First-principles data

r2SCAN predicts that a (105)-oriented Sc2ON surface [I41/amd, tetragonal] has a work function of 2.2 eV.

r2SCAN gives the (001) surface of LiTaAl2 [P4/mmm] a work function of 3.0 eV.

r2SCAN gives a (111)-oriented CuAl surface [Pmma, orthorhombic] a work function of 4.5 eV.

r2SCAN gives a (10-13)-oriented ScTiN2 surface [P63/mmc, hexagonal] a work function of 3.5 eV.

r2SCAN gives a (312)-oriented Ti2Ru4AlSi surface [P4/mmm, tetragonal] a work function of 4.1 eV.

r2SCAN gives a (001)-oriented La2Pb5Sn3 surface [P4/mmm, tetragonal] a work function of 3.7 eV.

r2SCAN predicts that a (110)-oriented TbCu4Ag surface [F-43m, cubic] has a work function of 4.1 eV.

r2SCAN predicts that a (114)-oriented RhPd3In3Ga surface [P4/nmm, tetragonal] has a work function of 4.6 eV.

r2SCAN gives a (0001)-oriented hexagonal Laves phase Mn2Co3Ge surface [P63/mmc, hexagonal] a work function of 4.3 eV.

r2SCAN gives a (01-14)-oriented Pd3IrTe4 surface [P-3m1, trigonal] a work function of 4.8 eV.

PBEsol predicts that a (10-1)-oriented TaNi2Te3 surface [P21/m, monoclinic] (no spin) has a work function of 4.5 eV.

r2SCAN predicts that a (21-30)-oriented Sc2GeN surface [P63/mmc, hexagonal] has a work function of 2.9 eV.

r2SCAN gives the (100) surface of NdMgNi4 [F-43m] a work function of 3.9 eV.

r2SCAN gives a (001)-oriented TiPt2Cd surface [Pmma, orthorhombic] a work function of 4.4 eV.

r2SCAN gives the (001) surface of CsRuIr2As3 [P21/m] a work function of 3.0 eV.

r2SCAN predicts that a (105)-oriented Ta3Re2 surface [I4/mmm, tetragonal] has a work function of 4.8 eV.